rutile tin dioxide (P4_2/mnm, #136)
functional: HSE06@PBE
theoretical electronic band gap: 3.01 eV
observed: band gap = 3.5 eV (rutile)

TbLaTe6, atomically thin sheet, ε_biax = +1.6% in plane
functional: DFT-PBEsol
average nearest-neighbour interatomic distance: 3.150 Å
vertical height h between the lowest and highest atoms: 9.069 Å
minimum distance from Te to its nearest neighbors: 3.109 Å
maximum distance from Te to its first-shell neighbors: 3.357 Å